crystal  symmetry  method  remark  result  experimental value
NbTaMg6N6  Amm2  LDA+SOC  -  highest zone-centre vibration of the computed cell 855.4 cm⁻¹; energy of mixing from Mg3TaN3 and Mg3NbN3 in the Cmcm structure 0.057 meV/atom  -
PbGe3O8  R-3  r²SCAN  -  highest zone-centre vibration of the computed cell 764.9 cm⁻¹  -
Mg4SSe3  Amm2  HSE  -  highest zone-centre vibration of the computed cell 326.1 cm⁻¹  -
GaAgZr4  I422  PET-OMat-S (machine-learned potential)  -  highest zone-centre vibration of the computed cell 232.1 cm⁻¹  -
ordered Si2.5Ge0.5P4  Cc  GGA-PBEsol  -  highest zone-centre vibration of the computed cell 518.9 cm⁻¹; energy of mixing from Si3P4 and Ge3P4 in the P31c structure 2.016 meV/atom  -
Rb2SeCl4IBr  I4mm  GGA-PBEsol  -  highest zone-centre vibration of the computed cell 263.5 cm⁻¹  -
Nb3Se  Pm-3n  HSE  -  highest zone-centre vibration of the computed cell 293.2 cm⁻¹; Poisson's ratio (Hill average) 0.293; longitudinal speed of sound in a polycrystal 5.763 km/s; transverse speed of sound in a polycrystal 3.116 km/s; elastic Debye temperature 405.7 K  -
Co5Ti  Amm2  PET-OMat-S (machine-learned potential)  -  highest zone-centre vibration of the computed cell 272.0 cm⁻¹  -
Ca2Li2Br3Cl3  P1  r²SCAN  -  highest zone-centre vibration of the computed cell 294.1 cm⁻¹; energy of mixing from LiCaCl3 and LiCaBr3 in the R3c structure 4.965 meV/atom  -
FeCoPt2  P4/mmm  EAM (force field)  -  highest zone-centre vibration of the computed cell 239.5 cm⁻¹  -
CoO  Cmc2_1  r²SCAN  doubtful: it relaxed to a cell whose proportions differ from the given one's by over 8%  highest zone-centre vibration of the computed cell 533.2 cm⁻¹; largest spin moment on one atom 2.398 μB  CoO (NaCl type): ordered moment = 3.8 μB (for Co, low temperature, type 2 structure, moment 11.5 deg from [001], neutron diffraction)
Al2Ga4SbAs5  C2  PET-MAD-S 1.6 (machine-learned potential)  -  highest zone-centre vibration of the computed cell 285.3 cm⁻¹  -